Compound	Symmetry	System	Functional	Remark	Result
monoclinic hafnium oxide	-	pair made of oxygen-site fluorine and interstitial fluorine, +1 charge state, spin-1/2, at the O site with 3 Hf neighbors at an average distance of 2.08 Å, near-C1 symmetry	DD-PBE0 on HSE06 geometries	a lower, rearranged state exists	net unpaired spin on all fluorine atoms combined 0.08 electrons; net unpaired spin on all hafnium atoms combined -0.02 electrons; net unpaired spin on all oxygen atoms combined 0.94 electrons
low quartz (silica)	-	pair made of oxygen-site fluorine and an oxygen vacancy, q = 0, S = 1/2, approximately C1 symmetry	DD-PBE0 on HSE06 geometries	-	net unpaired spin on all fluorine atoms combined 0.01 electrons; net unpaired spin on all oxygen atoms combined 0.26 electrons; net unpaired spin on all silicon atoms combined 0.73 electrons
wurtzite GaN	P63mc	interstitial F, charge 0, spin 1/2, about Cs symmetry	r2SCAN on HSE06 geometries	this charge is never the stable one	net unpaired spin on all fluorine atoms combined 0.08 electrons; net unpaired spin on all gallium atoms combined -0.01 electrons; net unpaired spin on all nitrogen atoms combined 0.94 electrons